{"compound": "NiCl₂ adsorbed on the Ni/Si-terminated NiSi(111) surface", "method": "rev-vdW-DF2", "d(Ni_ads–Si_surf), shortest [Å]": 2.27, "shortest Ni(adsorbate)–Ni(surface) bond length [Å]": 2.55, "d(Cl_ads–Ni_surf), shortest [Å]": 2.38, "d(Cl_ads–Si_surf), shortest [Å]": 2.16, "d_max(Ni-Cl) within the adsorbate [Å]": 2.45}